At the DFT-r2SCAN level, Ni4Mo3WS16 (C2) shows an average nearest-neighbor distance at the 3-coordinate S site of 2.340 Å.